Ti₆Ga₂N (P-3m1) by PET-OMat-S (machine-learned potential) -> formation energy -0.73 eV/atom
Au₂In₂BiSb (R3m) by HSE -> formation energy -0.09 eV/atom
Ta₄NbCN₄ (P3m1) by HSE (remark: doubtful: it includes the strain energy of another functional's geometry) -> formation energy -1.13 eV/atom
Sr₂Zn₂In₂GaSn₃ (C2) by GGA-PBEsol -> formation energy -0.34 eV/atom
CuInC4N4 (P-43m) by r²SCAN -> formation energy 0.35 eV/atom
Mg3ZrTi2Pd6 (Immm) by HSE -> formation energy -0.74 eV/atom
MgCdSnS₃ (P3m1) by HSE -> formation energy -0.82 eV/atom
CdHg₆Te₇ (R3m) by PET-OMAD-S (machine-learned potential) -> formation energy -0.17 eV/atom